Simulation summary

## RhCl(PF₃)₂ adsorbed on CH₃-precovered Rh(111) with 6.4 CH₃ per nm², 1.57 nm² cell
rev-vdW-DF2 results
shortest rhodium-rhodium bond from adsorbate to surface: 2.61 angstrom
closest Cl(ads)–Rh(surf) contact: 2.40 angstrom
d(Rh–Cl) in the adsorbate: 2.48 angstrom
longest Rh-P bond length in the adsorbate: 2.19 angstrom
longest F-P bond length in the adsorbate: 1.60 angstrom